HSE run on Sr3Sc2O6 (space group I4/mmm), +6.75% shear strain between [100] and [001] finished: theoretical energy gap = 4.07 eV
WC run on tetragonal Au₄Ca₅In (space group P4/mmm) finished: theoretical energy gap = 0.00 eV